First-principles data

atomic N adsorbed on bare cubic TaN(100), distorted, surface coverage 0.65 /nm² / r2SCAN+rVV10 (remark: the thin slab distorts; the surface is metastable, as it has a lower form; a bond of the surface opens) / shortest bond from adsorbate N to surface Ta: 1.71 Å